Calculated properties

compound  case  theory  result
zinc-doped wurtzite BeO (4.17% of cation sites)  zero stress, one Be46Zn2O48 special quasirandom structure (SQS)  r2SCAN+rVV10  mean atomic charge of Be from Bader analysis 1.76 e; mean atomic charge of Zn from Bader analysis 1.29 e; mean atomic charge of O from Bader analysis -1.74 e
beryllium-doped ZrO2, monoclinic P21/c polymorph, 3.12% cation-site substitution, 1.56% of O sites vacant as compensation  zero stress, one Zr31BeO63 special quasirandom structure (SQS)  r2SCAN+rVV10  mean atomic charge of Be from Bader analysis 1.76 e; mean atomic charge of Zr from Bader analysis 2.68 e; mean atomic charge of O from Bader analysis -1.35 e
wurtzite BeO with Mg on 41.7% of the cation sites  stress-free, one quasi-random Be28Mg20O48 cell  r2SCAN+rVV10  mean atomic charge of Be from Bader analysis 1.76 e; mean atomic charge of Mg from Bader analysis 1.73 e; mean atomic charge of O from Bader analysis -1.75 e
beryllium-doped ZrO2, monoclinic P21/c polymorph, 3.12% cation-site substitution, 1.56% of O sites vacant as compensation  lattice-matched to the polar phase's (001) plane under -2% biaxial strain, own minimum-energy orientation, cation disorder from a single Zr31BeO63 SQS  r2SCAN+rVV10  mean atomic charge of Be from Bader analysis 1.76 e; mean atomic charge of Zr from Bader analysis 2.67 e; mean atomic charge of O from Bader analysis -1.34 e
vacancy-compensated Be-doped Pca2₁ Hf0.5Zr0.5O2, Be on 9.38% of cation sites and vacancies on 4.69% of O sites  zero stress, one Zr15Hf14Be3O61 special quasirandom structure (SQS)  r2SCAN+rVV10  mean atomic charge of Be from Bader analysis 1.77 e; mean atomic charge of Hf from Bader analysis 2.72 e; mean atomic charge of Zr from Bader analysis 2.68 e; mean atomic charge of O from Bader analysis -1.37 e
monoclinic (P21/c) HfO2 with Be on 9.38% of the cation sites and compensating vacancies on 4.69% of the O sites  stress-free, one quasi-random Hf29Be3O61 cell  r2SCAN+rVV10  mean atomic charge of Be from Bader analysis 1.76 e; mean atomic charge of Hf from Bader analysis 2.72 e; mean atomic charge of O from Bader analysis -1.38 e